amorphous In-Ga-Zn oxide (In:Ga:Zn = 3:1:2), In atom (with a share of the trapped electrons; neighbours O at 2.14, 2.15, 2.19, 2.25 and 2.41 Å; nearest metal In at 2.85 Å; 1.7 Å from the defect) at an O vacancy (charge 0; the missing O was bonded to 2 In, 1 Ga and 1 Zn; nearest metals In at 1.5 Å, In at 1.7 Å, Ga at 2.3 Å, Zn at 2.9 Å and Ga at 3.4 Å) | r2SCAN (remark: such values missed their lab check, which had only other elements; a learned potential made the glass; includes a lasting rearrangement of the glass) | ¹¹⁵In nuclear quadrupole coupling constant (C_Q) -117 MHz | quadrupolar asymmetry parameter η_Q 0.73
a-InZnO (In:Zn = 1:1), In atom (with a share of the trapped electrons; neighbours O at 2.16, 2.21 and 2.26 Å; nearest metal Zn at 2.74 Å; 2.02 Å from the defect) at an O vacancy (charge 0; the missing O was bonded to 3 In and 1 Zn; nearest metals Zn at 1.8 Å, In at 2.0 Å, In at 2.5 Å, In at 2.7 Å and Zn at 2.8 Å) | r2SCAN (remark: such values missed their lab check, which had only other elements; a learned potential made the glass) | ¹¹⁵In nuclear quadrupole coupling constant (C_Q) -321 MHz | quadrupolar asymmetry parameter η_Q 0.23